First-principles data

r2SCAN molecular dynamics predicts that a lattice In atom given an initial recoil energy in indium(III) phosphide (F-43m) (PKA coordinated by 4 P, 144-atom supercell, 0 K, recoil direction [-1 -0.72 0.65], 11° from the direction to a bonded neighbor, impact parameter 0.5 Å with the P atom 2.5 Å ahead, single trajectory, PKA energy 17.2 eV) has a number of In lattice sites left unoccupied of 0.00, a number of P lattice sites left unoccupied of 1, a number of surviving interstitials, off-site atoms and antisites of 2, a number of same-species replacements of 0.00 and a final PKA distance d<sub>final</sub> from its starting site of 0.4 Å.